First-principles data

According to r2SCAN meta-GGA, a dangling bond on a Ge atom back-bonded to three Ge atoms, with H added, near the interface between GeO$_{2}$ and Ge(001) (1.5 angstroms inside the germanium from interface 2) (remark: one site in one model; this method missed its lab check) has a Ge–H interatomic distance, q = 0 of 1.527 angstrom, a harmonic Ge-H stretch frequency at charge 0 of 2118 cm^-1, a Ge-H stretch wavenumber with anharmonic correction, charge 0 of 2049 cm^-1, a harmonic Ge-D stretch wavenumber at charge state 0 of 1508 cm^-1 and an anharmonic Ge-D stretching frequency, charge state 0 of 1473 cm^-1.